Calculated properties

crystal & case & functional & remark & sextet energy relative to the quartet (without ZPE) [eV] & E$_{elec}$(S = 1/2) − E$_{elec}$(S = 3/2) [eV] \\
\hline
gaseous RuClBr3⁻ & quartet, anion of: tribromochlororuthenium & ωB97M-V//ωB97X-D3(BJ) & a ground state's spin is unsure & 0.10 & 0.27 \\